When titanium vanadium oxide (TiVO3) [R3c, No. 161] (-2% isotropic strain within the (10-10) plane) is calculated with DFT (PBE), the calculated VBM–CBM gap is 0.28 eV.
We ran HSE06@PBE on Mg2Br3I [P3m1, No. 156] and found that its calculated E_g (direct) is 3.967 eV.